Simulation summary

Q: What does HSE06 give for AuSnSb in F$\bar{4}$3m?
A: The average Fermi velocity is 6.930 10⁵ m/s.

Q: What does HSE06 give for La$_{2}$YTi in Pmmm (in the unit cell of La$_{2}$YSc) (remark: doubtful)?
A: The average Fermi velocity is 5.521 10⁵ m/s.

Q: What does N12-SX give for Y$_{2}$InGa in Amm2 (remark: doubtful)?
A: The average Fermi velocity is 4.277 10⁵ m/s.

Q: What does TM give for ZrS in P4/nmm (biaxially strained by -1.6% in the (110) plane) (remark: doubtful)?
A: The average Fermi velocity is 4.849 10⁵ m/s.

Task: estimate the HSE06 result for W2RuNi in Pmm2 (+2% uniaxial strain along [001], other dimensions held).
Answer: average Fermi velocity 4.234 10⁵ m/s, energy difference ΔE with respect to the unstrained lattice 8.318 meV per atom and longitudinal stress in uniaxial tension (+) or compression (−) 9.356 GPa

Q: What does PBEsol give for MgSn in Pm-3m (remark: doubtful)?
A: The average Fermi velocity is 13.04 10⁵ m/s.

Task: estimate the rSCAN result for LaIrNi in P-6m2.
Answer: average Fermi velocity 1.849 10⁵ m/s

Task: estimate the PBEsol result for WMoAl$_{2}$ in Pmmm (remark: doubtful).
Answer: average Fermi velocity 5.874 10⁵ m/s

Q: What does PBEsol give for PdAuSn in I4mm (remark: doubtful)?
A: The average Fermi velocity is 9.339 10⁵ m/s.

Task: estimate the optB88-vdW result for NbZn in P2$_{1}$/m (in the unit cell of MoZn) (remark: doubtful).
Answer: average Fermi velocity 3.723 10⁵ m/s

Q: What does r2SCAN give for Pd3Ag in Pm-3m (remark: doubtful)?
A: The average Fermi velocity is 3.096 10⁵ m/s.

Q: What does BEEF-vdW give for Sc$_{2}$TeS in R3m (biaxially strained by -2% in the (11$\bar{2}$0) plane)?
A: The average Fermi velocity is 2.579 10⁵ m/s, the energy difference ΔE with respect to the unstrained lattice is 9.045 meV per atom and the ⟨σ$_{∥}$⟩ (tension positive) is -3.371 GPa.

Task: estimate the OFR2 result for Ni2AuCd in P4/mmm.
Answer: average Fermi velocity 2.737 10⁵ m/s

Q: What does MS1 give for LaAlGe in P-6m2 (remark: doubtful)?
A: The average Fermi velocity is 3.695 10⁵ m/s.

Task: estimate the r2SCAN result for AuB in P4/nmm (in the unit cell of IrB) (remark: doubtful).
Answer: average Fermi velocity 6.477 10⁵ m/s

Task: estimate the PBEsol result for Ta2RhCo in P4/mmm (remark: doubtful).
Answer: average Fermi velocity 3.770 10⁵ m/s

Q: What does r2SCAN give for NbRuMo$_{2}$ in F$\bar{4}$3m (remark: doubtful)?
A: The average Fermi velocity is 3.443 10⁵ m/s.

Task: estimate the rev-vdW-DF2 result for CaPtZn$_{2}$ in P4/mmm (remark: doubtful).
Answer: average Fermi velocity 7.647 10⁵ m/s

Q: What does r2SCAN give for TiBiSe$_{2}$ in P$\bar{6}$m2?
A: The average Fermi velocity is 6.710 10⁵ m/s, the spin polarisation in the vicinity of the Fermi level is 23.94 % and the max. atomic spin moment m$_{s}$ is 0.711 μB.

Task: estimate the HISS result for YAu$_{2}$In in Fm$\bar{3}$m (in the unit cell of ZrAu$_{2}$In) (remark: doubtful).
Answer: average Fermi velocity 10.37 10⁵ m/s

Task: estimate the optB88-vdW result for WZrGe$_{2}$ in P$\bar{6}$m2 (in the unit cell of WTiGe$_{2}$).
Answer: average Fermi velocity 3.784 10⁵ m/s

Task: estimate the BEEF-vdW result for PtCd$_{3}$ in P4/mmm (remark: doubtful).
Answer: average Fermi velocity 8.274 10⁵ m/s

Q: What does r2SCAN give for ZnSi in P21/m (remark: doubtful)?
A: The average Fermi velocity is 7.924 10⁵ m/s.

Q: What does HSE06 give for ScPt$_{2}$In in P4/mmm (remark: doubtful)?
A: The average Fermi velocity is 7.729 10⁵ m/s.